crystal  symmetry  case  functional  remark  result
KSnH  P2$_1$/m  -  DFT (PBEsol)  -  mean electron mass 0.13 m_e
La$_3$RuIn  R3c  point defect Pb$_\text{In}$, 1 in 6  MS1  doubtful: it includes the strain energy of another functional's geometry  substitution energy -0.41 eV
(110) Rh$_3$Cu$_4$ surface  I4/mmm  7.5 Å film  r2SCAN meta-GGA  -  density of states within about 0.2 eV of the Fermi level 1.283 states/eV per atom
BaMn2Ge2  I4/mmm  -  PBEsol+DMFT  -  calculated band gap 0.00 eV
Pt$_7$Ag$_5$  P2/m  point defect Zn$_\text{Ag}$ (next to 5 Ag and 7 Pt), 1 in 10  SOGGA  -  density of states within about 0.4 eV of the Fermi level 0.861 states/eV per atom
Ba$_3$Hg$_{10}$In  C2/m  neutral point defect In$_\text{Hg}$ (11-fold site), 28-atom cell  HSE06 hybrid DFT  -  density of states within about 0.4 eV of the Fermi level 0.406 states/eV per atom
Ta$_5$Mo$_3$  P4/mmm  neutral point defect Va$_\text{Mo}$ (site 1 of 2), 32-atom cell  DFT (PBEsol)  -  density of states within about 0.4 eV of the Fermi level 0.845 states/eV per atom
V$_5$MnFe$_4$  P4/mmm  -  r2SCAN meta-GGA  doubtful  density of states within about 0.2 eV of the Fermi level 0.690 states/eV per atom; spin polarisation near the Fermi level 29.40 %; shear modulus (Hill average) 99.45 GPa; Young's modulus (Hill average) 230.2 GPa; elastic constant C11 242.5 GPa; elastic constant C12 46.70 GPa
La4Y2Sn3N2  Imm2  -  SevenNet-0 (machine-learned potential)  -  transverse speed of sound in a polycrystal 1.259 km/s; elastic Debye temperature 139.1 K
Sr$_4$CrMoO$_8$  Cmmm  -  r2SCAN meta-GGA  -  mean distance from Cr to its 6 nearest neighbours 1.970 Å
Sc4Ga2O  I4/mmm  (100) surface, 10.4 Å film  SOGGA  -  density of states within about 0.2 eV of the Fermi level 0.801 states/eV per atom
Fe7Co  Fmmm  -  EAM (force field)  without LO-TO splitting  top optical phonon 279 cm-1
SrReF6  Fm-3m  (110) surface, 9.2 Å film  DFT-LDA  -  work function 3.93 eV
Ga4AlN2As3  R3m  (11-20) surface, 3.7 Å film  HISS  doubtful: it includes the strain energy of another functional's geometry  surface energy 0.11 J/m2
GdDyV$_2$O$_8$  I$\bar{4}$m2  -  DFT (PBEsol)  -  volume 13.4 Å³/atom
BaMg$_6$Ag$_2$  P4/mmm  -  PET-OMat-S (machine-learned potential)  -  energy of formation -0.13 eV/atom
CuGe  P6$_3$/mmc  neutral point defect Va$_\text{Ge}$, 32-atom cell  r2SCAN meta-GGA  -  density of states within about 0.4 eV of the Fermi level 0.316 states/eV per atom
SrCaZn$_2$Si$_2$  P$\bar{3}$m1  neutral point defect Si$_\text{i}$, 24-atom cell  DFT (PBEsol)  -  density of states within about 0.4 eV of the Fermi level 0.361 states/eV per atom
Ni2In3  P-3m1  Ir substituting for Ni, 1 in 12  SevenNet-0 (machine-learned potential)  -  substitution energy -0.25 eV
Ca3Ni8In  R3m  neutral Ni vacancy (site 3 of 4), 36-atom cell  DFT (PBEsol)  -  density of states within about 0.4 eV of the Fermi level 0.878 states/eV per atom
orthorhombic B5N3P2  Imm2, orthorhombic  Zn atom occupying a B lattice site (next to 4 N), 1-in-35 replacement  PET-OMat-S+D3(BJ) (machine-learned potential)  -  substitution energy 1.53 eV
KNaTc$_2$Cl$_{12}$  R$\bar{3}$m  -  DFT-LDA  -  density of states within about 0.4 eV of the Fermi level 0.850 states/eV per atom
Ba$_4$Pd$_3$  I$\bar{4}$3d  point defect Ni$_\text{Pd}$, 1 in 12  DFT (PBEsol)  -  substitution energy 1.48 eV
NaLi$_2$AgI$_4$  Aem2  -  HSE06 hybrid DFT  -  bulk modulus 16 GPa